First-principles data

We ran r2SCAN on r2SCAN+rVV10 geometries on a Si atom (in SiH3; bonded to 3 H, and to Si of the surface) of reacted Si2H6 (split into SiH3 (on Si) and ClH3Si (with Cl from the slab, with no bond to the surface)) on Si(111) surface with each outermost Si atom capped by one Cl atom (coverage 0.87 per nm²) (remark: other products may be lower) and found that its Bader effective charge of silicon in the ground state is 2.15 e, its atoms-in-molecules (AIM) charge on Si with the core vacancy present and its charge counted is 0.88 e and its change in adsorbate Bader electron population from the ground state to the core-hole state (overestimates electron transfer) is 1.02.